Computed values

an H-decorated V_Si near the Si2N2O/Si(001) interface (3.5 Å deep in Si, measured from interface 1) was studied in HSE (remark: one site in one model; a broken-symmetry spin state; this method missed its lab check), where its A_iso(29Si) of the atom with the highest spin population, q = 0 equals -236.7 MHz.